Simulation summary

(001) SnF4 surface, reaction Sn* + 4 F* + HBr(g) → Sn vacancy + SnF3Br(g) + HF(g) at a top Sn atom (originally bonded to 6 F), 1.65 nm² surface cell by rev-vdW-DF2//r2SCAN+rVV10 (remark: r2SCAN+rVV10 missed its lab check on which materials etch) -> overall ΔE per removed atom 2.66 eV
bulk LiF crystal [Fm-3m], etch reaction LiF(s) + DME(g) → LiF(DME)(g) (DME = 1,2-dimethoxyethane) by rev-vdW-DF2//r2SCAN+rVV10 (remark: only r2SCAN+rVV10 has a lab check's verdict) -> overall ΔE per removed atom 1.61 eV
β-ZrF4(-111), reaction Zr* + 4 F* + 4 Si(CH3)3(OCH3)(g) → Zr vacancy + Zr(OCH3)4(g) + 4 SiF(CH3)3(g) at a top Zr atom (originally bonded to 6 F), 1.80 nm² cell by rev-vdW-DF2//r2SCAN+rVV10 (remark: r2SCAN+rVV10 missed its lab check on which materials etch) -> overall ΔE per removed atom 1.83 eV
MgO(100) at zero adsorbate coverage, reaction Mg* + 2 HCl(g) + THF(g) → Mg vacancy holding 2 H + MgCl2(THF)(g) at a top Mg atom (originally bonded to 5 O), 1.41 nm² surface cell by RPBE//r2SCAN+rVV10 (remark: not checked against measurements) -> overall ΔE per removed atom -0.15 eV
(010) YF3 surface, reaction Y* + 3 F* + 3 HBr(g) → Y vacancy + YBr3(g) + 3 HF(g) at a top Y atom (originally bonded to 8 F), 1.66 nm² surface cell by HSE06-D3(BJ)//r2SCAN+rVV10 (remark: r2SCAN+rVV10 missed its lab check on which materials etch) -> overall ΔE per removed atom 5.73 eV
a-ZrF4, reaction Zr* + 4 F* + 3 Sn(acac)2(g) → Zr vacancy + ZrF(acac)3(g) + 3 SnF(acac)(g) at a top Zr atom (originally bonded to 6 F), 1.39 nm² surface cell by r2SCAN+rVV10 (remark: this method missed its lab check on which materials etch; one site of one small amorphous model) -> overall ΔE per removed atom 2.09 eV
clean m-ZrO2(-111), reaction Zr* + 4 Htfac(g) → Zr vacancy holding 4 H + Zr(tfac)4(g) (tfac = trifluoroacetylacetonate) at a top Zr atom (originally bonded to 6 O), 1.33 nm² surface cell by rev-vdW-DF2//r2SCAN+rVV10 (remark: r2SCAN+rVV10 missed its lab check on which materials etch) -> overall ΔE per removed atom -2.30 eV
bulk MnCl2 [R-3m], etch reaction MnCl2(s) + 2 H(Me2amd)(g) → Mn(Me2amd)2(g) + 2 HCl(g) (Me2amd = N,N'-dimethylacetamidinate) by ωB97M-V//r2SCAN+rVV10 (remark: only r2SCAN+rVV10 has a lab check's verdict) -> overall ΔE per removed atom 3.51 eV
fluorinated rutile SnO2(110) (9.3 F/nm²), reaction Sn* + 4 F* + Htfac(g) → Sn vacancy + SnF3(tfac)(g) + HF(g) (tfac = trifluoroacetylacetonate) at a top Sn atom (originally bonded to 5 O and 1 F), 1.29 nm² surface cell by HSE06-D3(BJ)//r2SCAN+rVV10 (remark: r2SCAN+rVV10 missed its lab check on which materials etch; sensitive to the slab's thickness) -> overall ΔE per removed atom 5.45 eV
bulk LaCl3 crystal [P63/m], etch reaction LaCl3(s) + dmpe(g) → LaCl3(dmpe)(g) (dmpe = 1,2-bis(dimethylphosphino)ethane) by r2SCAN+rVV10 -> overall ΔE per removed atom 1.52 eV
GaF3(01-12) surface at its five-coordinated site, reaction Ga* + 3 F* + pyridine(g) → Ga vacancy + GaF3(py)(g) (py = pyridine) at a top Ga atom (originally bonded to 5 F), 2.01 nm² surface cell by RPBE//r2SCAN+rVV10 (remark: not checked against measurements) -> overall ΔE per removed atom 0.95 eV